DFT results

formula  space group  system  method  result
CuBiSF2(100) surface  Cmcm  thickness t = 5.8 Å  HSE06  IP 7.05 eV
Sc2C  P-3m1  P_C defect, site fraction 1/9  PBEsol  D(E) averaged from about 0.4 eV below to about 0.4 eV above E_F 0.839 states/eV per atom